Crystal; Space group; System; Functional; Remark; Result
gas-phase reaction RuO4 + Si(CH3)(OSiH3)3 → RuO3(OSi(OSiH3)3)(CH3); -; "second reactant: a molecular model of a methyl; surface modeled: a low-k organosilicate"; ωB97M-V//ωB97X-D3(BJ); "not checked against measurements; a species has a lower, rearranged form"; "heat of reaction ΔH at 298 K -29.6 kJ mol⁻¹; reaction free energy ΔG at 100 °C and 1 bar 33.6 kJ mol⁻¹; reaction free energy ΔG at 200 °C and 1 bar 50.9 kJ mol⁻¹; reaction free energy ΔG at 300 °C and 1 bar 68.1 kJ mol⁻¹; reaction free energy ΔG at 400 °C and 1 bar 85.1 kJ mol⁻¹"
the reaction Al(CH3)Cl* → Al(CH3)* + Cl* on Al-terminated θ-CuAl2(001); -; -; harmonic transition-state theory on optB88-vdW//rev-vdW-DF2; the same calculation in rev-vdW-DF2 missed its lab check on barriers; "log10(kf/s⁻¹) at 200 °C 8.4; log10(kf/s⁻¹) at 300 °C 9.2; log10(kf/s⁻¹) at 400 °C 9.8; 300 °C reverse rate constant per site at unit coverages, log10(k/s⁻¹) 11.1"
fluorinated α-Al2O3(1-102), with 8.2 terminal F and 8.2 bridging F per nm²; -; -; PBEsol ΔSCF on r²SCAN+rVV10 geometries; "its lab check passed, but had no case like this; the surface is metastable, as it has a lower form"; O 1s core-level binding energy of an interior atom about 6 Å below the surface (relative to vacuum, calibrated against one experimental peak) 540.98 eV
gas-phase dissociation Sb(NMe2)⁺ → Sb⁺ + NMe2; -; -; ωB97M-V//ωB97X-D3(BJ); "not checked against measurements; an atom's spin-orbit lowering may be too small"; fragmentation energy at 0 K 3.61 eV
Al7BN8; Cm; O on N's site, an ordered alloy, on the 2a site with 1 B + 3 Al neighbours at a mean 1.83 Å; r2SCAN meta-GGA; may be far off, from a poor partition; Bader charge on O for defect charge state q = +1 -1.75 e
diamond cubic Si; Fd-3m; vacancy of Si next to interstitial Cl, net spin 0 μB at charge +1 and 1 μB at charge 0; r2SCAN meta-GGA; may be a broken-symmetry spin state; "total mass-weighted distortion ΔQ (+1/0) 2.66 amu^½ Å; maximum displacement of any atom between the q = +1 and q = 0 geometries 0.37 Å"
polar orthorhombic (Pca21) ZrO2 with Al on 6.25% of the cation sites and compensating vacancies on 1.56% of the O sites; -; (111) film at +1% biaxial strain, one quasi-random Zr30Al2O63 cell, single domain, axis 1 the long one and 3 along the polarization as counted from fluorite; r²SCAN+rVV10; not checked against measurements; "piezoelectric tensor element e33 -1.21 C/m2; piezoelectric tensor element e31 -1.56 C/m2; piezoelectric tensor element e32 -1.97 C/m2; piezoelectric tensor element e15 -0.25 C/m2; piezoelectric tensor element e24 1.13 C/m2"
Al(EtCp) adsorbed on Al-terminated RuAl(100); -; -; detailed balance with unit sticking on optB88-vdW//rev-vdW-DF2; the same calculation in rev-vdW-DF2 missed its lab check on binding energies; "log₁₀ of the desorption rate coefficient in s⁻¹ at 200 °C 7.6; log₁₀ of the desorption rate coefficient in s⁻¹ at 300 °C 9.3; log₁₀ of the desorption rate coefficient in s⁻¹ at 400 °C 10.5"
4H-SiC(0001), with one OH on each top Si atom; -; "band of the Si-O stretch of OH bonded to Si (mixed with the motion of the slab's own bonds; 2 modes per cell) at the reacting site before the step O-H* + SiMe3(NMe2) → O-SiMe3* + HNMe2, 1.0 nm² cell"; DFT (PBEsol); "not checked against measurements; an idealized termination"; absolute IR intensity A per cell (E-field perpendicular to the surface) 58 km/mol
dissociative attachment of a free electron to an isolated ZrO molecule producing Zr and O⁻; -; -; CCSD(T)//ωB97X-D3(BJ); "not checked against measurements; some of this molecule's thresholds have a large triples correction; a ground state's spin is unsure; an atom's spin-orbit lowering may be too small"; minimum energy thermochemically required for the reaction at 0 K 6.44 eV
W; Im-3m; exchange of a solute Mo atom with a neighboring W vacancy, jump vector (0.5, 0.5, 0.5) in fractional coordinates, jump length 2.74 Å; LAK + a wind-force scattering model; "the same calculation in r2SCAN missed its lab check; the calculated sign isn't robust; its sign is often wrong in transition metals"; electron-wind coefficient K = Z*_wind ρ for current along the jump (negative for a push along the electron flow) -63 μΩ·cm
amorphous SiO2 with 4.1 OH per nm²; -; reaction OH* + Hacac → acac* + H2O (Hacac = acetylacetone (enol)), 1.45 nm² cell, gas at 10 Pa; transition-state theory on HSE06-D3(BJ)//r²SCAN+rVV10; "r2SCAN+rVV10 missed its lab check on sticking probabilities; a higher saddle may lie on the way; one patch of a glass that a learned potential made; the slab has a lower form"; "log₁₀ of the net reaction rate per surface site (s⁻¹) at 150 °C, side reactions ignored -6.0; log₁₀ of the net reaction rate per surface site (s⁻¹) at 250 °C, side reactions ignored -5.2; log₁₀ of the net reaction rate per surface site (s⁻¹) at 350 °C, side reactions ignored -4.7; log₁₀ of the net reaction rate per surface site (s⁻¹) at 450 °C, side reactions ignored -4.3"
Cl_O in amorphous In-Ga-Zn-O (In:Ga:Zn = 10:1:1); -; -; HSE06 (relaxed in HSE06); "a learned potential made the glass; not checked against measurements; the sites that gave a value needn't be typical"; "standard deviation over sites of the reaction energy for filling the O vacancy from ½Cl2 (charge 0 when empty, +1 when filled, Fermi level at the CBM) 0.83 eV; standard deviation over sites of the reaction energy for filling the O vacancy from ½Cl2 (charge +2 when empty, +1 when filled, Fermi level at the CBM) 0.23 eV"
gaseous TeCl(NH2); -; name: amidochlorotellurium; ωB97M-V without VV10//ωB97X-D3(BJ); not checked against measurements; isotropic static electronic polarizability 9.60 Å³
gas-phase dissociative electron attachment e⁻ + InH2Ph → InH2⁻ + Ph; -; -; B2GP-PLYP-D3(BJ)//ωB97X-D3(BJ); not checked against measurements; minimum energy thermochemically required for the reaction at 0 K 1.96 eV
isolated system of one neutral titanium atom and one neutral rubidium atom; -; in the lowest electronic state located; scalar-relativistic r²SCAN; -; "energy separation of the two lowest-lying electronic configurations found at an internuclear distance of 0.6 Å 0.21 eV; energy separation of the two lowest-lying electronic configurations found at an internuclear distance of 0.7 Å 0.86 eV; energy separation of the two lowest-lying electronic configurations found at an internuclear distance of 0.8 Å 0.43 eV; energy separation of the two lowest-lying electronic configurations found at an internuclear distance of 0.9 Å 0.86 eV; energy separation of the two lowest-lying electronic configurations found at an internuclear distance of 1 Å 0.52 eV; energy separation of the two lowest-lying electronic configurations found at an internuclear distance of 1.1 Å 0.78 eV"
monoclinic HfO2; P21/c; N on O's site next to interstitial H, charge 0, on the O site with 3 Hf at 2.04 to 2.14 Å, atom: O with 4 Hf at 2.12 to 2.28 Å and 1 N at 2.58 Å, 2.6 Å from the defect; r²SCAN ΔSCF; such values missed their lab check; "ΔEB(O 1s) relative to the same site in the perfect lattice -0.15 eV; O 1s core-level binding energy shift relative to the average over O sites in the perfect crystal 0.09 eV; initial-state term of ΔEB(O 1s) (defective minus perfect crystal, same site) -0.11 eV; final-state relaxation contribution to the O 1s BE shift from the perfect-lattice value at the same site -0.04 eV"
ligand exchange [WO2(OH)2(H2O)2] + C6H6O3 → [WO2(C6H5O3)(OH)(H2O)] + 2 H2O in water; -; ligand, in any protonation state: maltolate; ωB97M-V/SMD//B3LYP-D4 with 12 explicit outer waters; not checked against measurements, and ωB97M-V/SMD's mean absolute error on binding constants is 1.8 log units; "log_10 K (25 °C) 7.1; standard-state reaction Gibbs free energy (25 °C) -40.7 kJ mol⁻¹"
an interstitial N2 molecule in amorphous In-Ga-Zn oxide (In:Ga:Zn = 1:3:2); -; at a site beside a void where it rests at charge 0 as an N2 molecule, with N bonded to no metal, and N bonded to no metal, Fermi level at the conduction band minimum, against N2 gas; HSE06 (relaxed in HSE06); "a learned potential made the glass; not checked against measurements; without dispersion; one site in one model"; E_form, charge state 0 1.42 eV
the gas-phase dissociative ionization e⁻ + PhCN → Ph + CN⁺ + 2 e⁻; -; parent molecule: benzonitrile; ωB97M-V//ωB97X-D3(BJ); -; minimum energy thermochemically required for the reaction at 0 K 19.87 eV
single pseudomorphic atomic layer of W on Mo(110); -; -; RPBE; the added element's arrangement is assumed; WF 4.73 eV
otherwise clean Al0.5Ga0.5N(10-10); -; reaction H* + H* → H2(g) (recombinative desorption) at two bonded surface atoms (Ga-H and N-H), 1.27 nm² cell; ωB97M-V//r²SCAN+rVV10; "r2SCAN+rVV10 missed its lab check on barriers; one random arrangement of the alloy"; "ΔE‡ 2.64 eV; reverse barrier from the adsorbed products 0.84 eV"
decomposition step of surface-bound cyclic CCCH2CHCHCCHCH to cyclic CCCHCHCCHCHCH plus adsorbed H on Rh(111); -; -; harmonic transition-state theory on rev-vdW-DF2; this method missed its lab check on barriers; "log10(kf/s⁻¹) at 200 °C 7.0; log10(kf/s⁻¹) at 300 °C 8.1; log10(kf/s⁻¹) at 400 °C 8.8; 300 °C reverse rate constant per site at unit coverages, log10(k/s⁻¹) 4.1"
NiSi2; Fm-3m; freestanding nanowire (growth direction [110], diameter 1.97 nm), 89-atom Ni30Si59 repeat unit; PBEsol on rescaled r²SCAN geometries; not checked against measurements; "excess energy with respect to bulk at 0 K with metallic nickel as the reference for surplus atoms 0.251 eV atom⁻¹; surface energy per nominal area at 0 K (excess atoms referenced to Ni metal) 1.52 J m-2"
NiAs-type CuSn; -; -; HSE06 hybrid DFT; not checked against measurements; "spin-summed Fermi surface area 33.5 Å⁻²; average carrier speed at the Fermi level 14.6 ×10⁵ m/s; Fermi-level DOS per atom 0.274 states/(eV atom)"
Ba2N; R-3m; -; RPBE + Boltzmann transport with electron-phonon scattering; "the same calculation in r2SCAN missed its lab check; without dispersion, so weakly bound layers or chains may lie too far apart"; "phonon-limited electrical resistivity along a at 295 K 53.8 μΩ·cm; c-axis phonon-limited resistivity at 295 K 922 μΩ·cm; electron-phonon resistivity ρe-ph at 295 K (inverse of the orientationally averaged conductivity) 78.4 μΩ·cm; phonon-limited electron mean free path at 295 K, calculated as ρλ divided by the phonon-limited resistivity 4.48 nm"
gas-phase dissociative ionization e⁻ + TiCpF → TiCp + F⁺ + 2 e⁻; -; -; r²SCAN-D4//ωB97X-D3(BJ); "not checked against measurements; a ground state's spin is unsure"; minimum energy thermochemically required for the reaction at 0 K 24.31 eV
gaseous B(OH2); -; name: aquaboron; B2GP-PLYP-D3(BJ)//ωB97X-D3(BJ); "not checked against measurements; the neutral has a lower form"; "vertical ionisation energy (VIE) 6.54 eV; adiabatic ionisation potential (AIP) 6.26 eV; AEA to a weakly bound anionic complex of fragments 5.76 eV"
decomposition CH3Br* → CH3* + Br* over Al-terminated γ-TiAl(110); -; -; r²SCAN+rVV10//rev-vdW-DF2; "the same calculation in rev-vdW-DF2 missed its lab check; the slab's lower magnetic state isn't used"; "Ea from the adsorbed reactant 0.80 eV; energy of the activated complex relative to the reactant in the gas phase 0.40 eV"
interstitial Tl atom in amorphous hydrogenated silicon carbonitride, a-SiCN:H, containing 39 at.% H; -; charge state +1, averaged over the lowest-energy site in each cell; r2SCAN meta-GGA; "this method missed its lab check; the glass is a bond-switching model"; distance between Tl and the closest atom 2.65 Å
HfCl4 adsorbed on bare CoSi2(111), ending in a Si-Co-Si trilayer; -; coverage 0.91 per nm², reacted: split into HfCl3 (on Co and Si) and Cl (on Co and Si), 1 Hf-Cl bond opened; rev-vdW-DF2; "not checked against measurements; other products may be lower"; reactive adsorption energy from the gas (negative if exothermic) -1.17 eV
cluster of 5 Ir atoms on freestanding single-layer MoS2 with one S vacancy per 16 top-layer S sites; -; energetically preferred 3D or upright adsorption geometry; r²SCAN+rVV10; -; "min. d(Ir–Ir), intracluster 2.37 Å; shortest distance to a surface S atom 2.29 Å; cluster charge by Bader (QTAIM) partitioning 0.28 e; net Hirshfeld spin moment of the cluster 2.7 μ_B; E_adh (vs. isolated cluster at its as-adsorbed geometry, positive if bound) 8.75 eV"